{"formula": "In2Cu2TeS3", "sg": "#5", "case": "(30-1) slab", "xc": "r2SCAN+rVV10", "surface energy [J/m^2]": 0.60}
{"formula": "Sn3Bi2Te6", "sg": "#166", "case": "(0001) slab", "xc": "r2SCAN+rVV10", "surface energy [J/m^2]": 0.15}
{"formula": "V6C2N", "sg": "#162", "case": "(2-1-11) slab", "xc": "r2SCAN", "surface energy [J/m^2]": 2.76}
{"formula": "Gd2OsAg", "sg": "P4/mmm", "case": "(001) surface", "xc": "r2SCAN", "surface energy [J/m^2]": 0.93}
{"formula": "Zr5O2", "sg": "C2/c", "case": "(112) surface", "xc": "r2SCAN", "surface energy [J/m^2]": 1.75}
{"formula": "CuAg3Cl4", "sg": "#31", "case": "(110) slab", "xc": "r2SCAN+rVV10", "surface energy [J/m^2]": 0.19}
{"formula": "SnK2Se3", "sg": "#2", "case": "(110) slab", "xc": "r2SCAN+rVV10", "surface energy [J/m^2]": 0.22}
{"formula": "Ta6Cu8Be15", "sg": "Fm-3m", "case": "(100) surface", "xc": "r2SCAN", "surface energy [J/m^2]": 2.76}
{"formula": "defect chalcopyrite Al2HgS4", "case": "(114) slab", "xc": "r2SCAN+rVV10", "surface energy [J/m^2]": 0.79}
{"formula": "ZnYCsTe3", "sg": "#63", "case": "(130) slab", "xc": "r2SCAN", "surface energy [J/m^2]": 0.26}
{"formula": "AlHf3N", "sg": "#63", "case": "(011) slab", "xc": "r2SCAN+rVV10", "surface energy [J/m^2]": 2.38}
{"formula": "Be2Nb", "sg": "#194", "case": "(10-13) slab", "xc": "r2SCAN+rVV10", "surface energy [J/m^2]": 2.88}
{"formula": "NiFe5", "sg": "#65", "case": "(151) slab", "xc": "r2SCAN", "surface energy [J/m^2]": 2.57}
{"formula": "Lu3AlO6", "sg": "R-3", "case": "(21-34) surface", "xc": "r2SCAN", "surface energy [J/m^2]": 1.49}
{"formula": "YAgCs2Br6", "sg": "#87", "case": "(101) slab", "xc": "r2SCAN", "surface energy [J/m^2]": 0.16}
{"formula": "arsenopyrite-type RhSb2", "case": "(100) slab", "xc": "r2SCAN", "surface energy [J/m^2]": 0.92}